Computed values

Ca₂Cu₃Ge (P6₃/mmc), (101̄0) facet, d_slab = 9.2 Å by DFT (PBEsol) -> density of states within about 0.2 eV of the Fermi level 0.502 states/eV per atom
LaRh2CoGa4 (R-3m), (11-20) surface, 10.4 Å film by SevenNet-0 (machine-learned potential) -> surface energy 1.19 J/m2
CeAgGe (P6₃mc), (112̄0) facet, d_slab = 9.0 Å by DFT (PBEsol) -> mean distance to the nearest neighbour 2.729 Å, distance between the film's outermost nuclei 6.926 Å, shortest distance between two atoms 2.594 Å
TiWNi₂Si₂ (P2₁/m), (010) facet, d_slab = 3.6 Å by GAM -> computed band gap 0.00 eV
Sc₅Ge₂Te₂ (Cmce), neutral scandium antisite on the germanium site, relative to the pure elements, supercell of 36 atoms by r2SCAN+D3(BJ) -> defect formation energy 3.88 eV
BiSF (P3m1), sheet, 1 layer by HSE12 (remark: doubtful) -> electron affinity 4.72 eV
HfFeAl₅ (P4/mmm), cobalt substitutional on iron, on 1 of 4 sublattice sites by hybrid DFT (HSE06) -> density of states within about 0.4 eV of the Fermi level 0.277 states/eV per atom
CdBe₂HgTe₄ (I4̄2m) by DFT (r2SCAN) -> elastic Debye temperature 210.2 K
Cs₂MgBr₃Cl (Immm) by hybrid DFT (HSE06) -> shear modulus (Hill average) 7.61 GPa, Young's modulus (Hill average) 19.72 GPa, energy of mixing from Cs2MgCl4 and Cs2MgBr4 in the I4/mmm structure -3.543 meV/atom, Poisson's ratio (Hill average) 0.296, longitudinal speed of sound in a polycrystal 2.651 km/s, transverse speed of sound in a polycrystal 1.427 km/s
Ti₂SnN (R3m) by DFT (PBEsol) -> lowest optical phonon at the zone centre (negative if imaginary) 102.0 cm⁻¹
Ti2W3, (0001) film, about 9 Å thick ({111} on the underlying cubic axes), with Ge for the outermost Ti by DFT (r2SCAN) -> work function 5.06 eV
Sr₃Ti₂RuO₉ (P3̄m1) by SCAN+rVV10 -> density of states within about 0.4 eV of the Fermi level 0.151 states/eV per atom, spin polarisation near the Fermi level -98.63 %, largest spin moment on one atom 1.415 μB
Al₃PAs₂ (C2), (100) facet, d_slab = 17.8 Å by hybrid DFT (HSE06) -> surface energy 0.89 J/m2
TaMo3Ir8Co4 (Cm) by hybrid DFT (HSE06) -> computed band gap 0.00 eV
Ba₃LaO₄ (C2/m), (010) facet, d_slab = 9.4 Å by vdW-DF-cx -> work function 0.36 eV
Ir₂AgPt₃Ni₂Al₈ (Amm2) by DFT (PBEsol) -> volume 13.7 Å³/atom